intermetallic BaAu$_3$ [R$\bar{3}$m] | r2SCAN | C$_{abs}$/V of a small sphere in water (400–700 nm): 24 μm²/μm³ | C$_{abs}$/V of a small sphere in water (700–1350 nm): 5.0 μm²/μm³
Ba$_2$PdScO$_6$ (barium palladium scandium oxide) [Fm$\bar{3}$m] | r2SCAN | C$_{abs}$/V of a small sphere in water (400–700 nm): 8.0 μm²/μm³ | C$_{abs}$/V of a small sphere in water (700–1350 nm): 3.6 μm²/μm³
MgAl3 [Pm-3m] | r2SCAN | C$_{abs}$/V of a small sphere in water (400–700 nm): 3.5 μm²/μm³ | C$_{abs}$/V of a small sphere in water (700–1350 nm): 1.7 μm²/μm³
intermetallic Ba$_5$LaPd$_4$ [C2/m] | r2SCAN | C$_{abs}$/V of a small sphere in water (400–700 nm): 26 μm²/μm³ | C$_{abs}$/V of a small sphere in water (700–1350 nm): 9.6 μm²/μm³
Sr2Ag4Zn3In [P-4m2] | r2SCAN | C$_{abs}$/V of a small sphere in water (400–700 nm): 25 μm²/μm³ | C$_{abs}$/V of a small sphere in water (700–1350 nm): 2.9 μm²/μm³
GdRh4Cd [F-43m] | r2SCAN | C$_{abs}$/V of a small sphere in water (400–700 nm): 16 μm²/μm³ | C$_{abs}$/V of a small sphere in water (700–1350 nm): 3.5 μm²/μm³
FeCo2Zn [P4/mmm] | r2SCAN | C$_{abs}$/V of a small sphere in water (400–700 nm): 10 μm²/μm³ | C$_{abs}$/V of a small sphere in water (700–1350 nm): 4.8 μm²/μm³
intermetallic Ba$_8$PtAu$_4$ [R$\bar{3}$m] | r2SCAN | C$_{abs}$/V of a small sphere in water (400–700 nm): 52 μm²/μm³ | C$_{abs}$/V of a small sphere in water (700–1350 nm): 7.6 μm²/μm³
intermetallic Sr$_2$NiIn$_2$Sn$_4$ [I4/mmm] | r2SCAN | C$_{abs}$/V of a small sphere in water (400–700 nm): 15 μm²/μm³ | C$_{abs}$/V of a small sphere in water (700–1350 nm): 3.7 μm²/μm³
ZrRhPdPt [Pmmm] | r2SCAN | C$_{abs}$/V of a small sphere in water (400–700 nm): 7.0 μm²/μm³ | C$_{abs}$/V of a small sphere in water (700–1350 nm): 3.9 μm²/μm³
MoCrGaC (molybdenum chromium gallium carbide) [P$\bar{6}$m2] | r2SCAN | C$_{abs}$/V of a small sphere in water (400–700 nm): 12 μm²/μm³ | C$_{abs}$/V of a small sphere in water (700–1350 nm): 4.8 μm²/μm³
La3Rh2In4 [P-6] | r2SCAN | C$_{abs}$/V of a small sphere in water (400–700 nm): 15 μm²/μm³ | C$_{abs}$/V of a small sphere in water (700–1350 nm): 5.2 μm²/μm³
intermetallic Sr$_2$In$_2$Sn [C2/m] | r2SCAN | C$_{abs}$/V of a small sphere in water (400–700 nm): 17 μm²/μm³ | C$_{abs}$/V of a small sphere in water (700–1350 nm): 5.2 μm²/μm³
intermetallic Rh$_3$In$_2$Sn$_2$ [R$\bar{3}$m] | r2SCAN | C$_{abs}$/V of a small sphere in water (400–700 nm): 18 μm²/μm³ | C$_{abs}$/V of a small sphere in water (700–1350 nm): 5.0 μm²/μm³
Sr$_2$Pd$_6$Si (strontium palladium silicide) [R$\bar{3}$m] | r2SCAN | C$_{abs}$/V of a small sphere in water (400–700 nm): 17 μm²/μm³ | C$_{abs}$/V of a small sphere in water (700–1350 nm): 6.0 μm²/μm³
Ta5CuS [F-43m] | r2SCAN | C$_{abs}$/V of a small sphere in water (400–700 nm): 11 μm²/μm³ | C$_{abs}$/V of a small sphere in water (700–1350 nm): 4.2 μm²/μm³